First-principles data

| Compound | Space group | Functional | Calculated electronic band gap [eV] |
|---|---|---|---|
| Lu6TeO12 | R-3, No. 148 | MS2 | 2.7 |